First-principles data

Within HSE06 hybrid DFT, a (110)-cut slab of Ir4Co5 (~11 Å thick ({100} of the parent cubic lattice), outermost Co replaced by Ni) (remark: doubtful) is found to have a vacuum work function of 4.5 eV. Within GGA-PBEsol, CoNi2Al2 in R-3m, no. 166 is found to have a near-Fermi-level density of states (DOS, window half-width ≈ 0.2 eV) of 0.815 states/eV per atom, a spin polarisation near the Fermi level of 4.19 %, a Hill-averaged shear modulus GH of 73.74 GPa, a VRH-averaged elastic modulus E of 192.5 GPa, a C11 of 265.3 GPa and a C12 of 92.13 GPa. Within HSE06 hybrid DFT, a (10-10)-cut slab of Zr3Mn3Ge2Si (thickness ≈ 11 Å, indices referred to the ordered cell, Pb substituted for the outermost Ge) is found to have a near-Fermi-level density of states (DOS, window half-width ≈ 0.2 eV) of 0.373 states/eV per atom, a spin polarisation near the Fermi level of -15.37 % and a highest spin magnetic moment among all atomic sites of 3.693 Bohr magnetons. The Tl_In defect in Rh3In in I4/mmm, no. 139 (sublattice concentration 1/8) was studied in GGA-PBEsol, where its near-Fermi-level density of states (DOS, window half-width ≈ 0.4 eV) equals 1.046 states/eV per atom. Within PET-OMat-S (machine-learned potential), Ti4C2AsP in P-6m2 is found to have an incompressibility of 172 GPa. Ga4Al3P4As3 in Cm, no. 8 was studied in optB88-vdW, where its theoretical largest spacing between adjacent energy levels near the Fermi level equals 1.583 eV and its theoretical HOMO-LUMO gap equals 1.583 eV. the BaPtTeO6 (11-20) surface in P312, no. 149 (t_film = 7.9 Å) was studied in r2SCAN+rVV10 (remark: doubtful: the cells may differ in a second way, such as a distortion that only some of them made, so their differences needn't come from the stated change), where its electron affinity (EA) equals 5.0 eV. Within PET-MAD-S 1.6 (machine-learned potential), the BaMg3La2 (101) surface in P4/mmm, no. 123 (t_film = 11.4 Å) is found to have a surface energy γ of 0.8 J/m^2. The Mg_Na defect (next to 8 Na) in Na5Li3 in Im-3m, no. 229 (sublattice concentration 1/20) was studied in HSE06 hybrid DFT, where its near-Fermi-level density of states (DOS, window half-width ≈ 0.4 eV) equals 0.440 states/eV per atom. ScBiSe in P4/nmm, no. 129 was studied in TM (remark: doubtful: it includes the strain energy of another functional's geometry), where its formation energy equals -1.1 eV/atom. The C_i[0] defect in Pt6Zn8Al in R-3, no. 148 (30-atom supercell) was studied in HSE06 hybrid DFT, where its near-Fermi-level density of states (DOS, window half-width ≈ 0.4 eV) equals 0.295 states/eV per atom. Within PET-OMat-S (machine-learned potential), FeNi4 in C2/m is found to have a lowest optical phonon frequency at Γ (imaginary shown as negative) of 157.8 cm-1. Within MACE-MPA-0 (machine-learned potential), the (11-20) surface of RbKAg2Te2 in P-3m1 (9.5 Å film) is found to have a surface energy γ of 0.3 J/m^2. A sheet of Ge2SeTe in P21/m (2 layers) was studied in DFT-LDA, where its IP equals 4.5 eV. The As_P defect in tantalum phosphide in I4_1md, no. 109 (sublattice concentration 1/18) was studied in r2SCAN meta-GGA, where its a equals 3.326 Å, its c lattice constant equals 11.46 Å, its average distance from the impurity site to the 6 nearest atoms equals 2.578 Å and its ΔV_atom/V_atom equals 0.607 %. the AuSnSb2 (100) surface in Cmmm, no. 65 (t_film = 8.8 Å) was studied in r2SCAN meta-GGA, where its mean nearest-neighbour (NN) spacing equals 2.802 Å, its slab thickness d between the centres of the outermost atoms equals 6.245 Å and its closest atom–atom distance equals 2.778 Å. TaIrCu2Ni2 in Imm2, no. 44 was studied in MS-PBEl, where its average volume per atom equals 12 Å³ per atom. BaCuCrAs2 in I-4m2, no. 119 was studied in PET-OMat-S (machine-learned potential), where its lowest optical phonon frequency at Γ (imaginary shown as negative) equals 76.03 cm-1. Ti6PdSb in Pm-3 was studied in r2SCAN-L, where its near-Fermi-level density of states (DOS, window half-width ≈ 0.4 eV) equals 1.180 states/eV per atom. Within HSEsol, the Co2Hf3Ge4 (010) surface in C2/m, no. 12 (t_film = 6.0 Å) (remark: doubtful: it includes the strain energy of another functional's geometry) is found to have a surface energy γ of 1.6 J/m^2. Within r2SCAN+D3(BJ), Ba3CaLa2N4 in Pm is found to have an average volume per atom of 26 Å³ per atom. A neutral Ge vacancy in KNaGeO3 in Pna21 (48-atom cell) was studied in PBE0 (remark: doubtful), where its theoretical largest spacing between adjacent energy levels near the Fermi level equals 2.706 eV. MnTi2S4 in C2/m, no. 12 was studied in PET-OMat-S (machine-learned potential), where its formation energy equals -1.2 eV/atom. Within HSE06 hybrid DFT, the TiTa2NbC4 (100) surface in I-4m2, no. 119 (t_film = 11.0 Å) (remark: doubtful: it includes the strain energy of another functional's geometry) is found to have a surface energy γ of 1.8 J/m^2.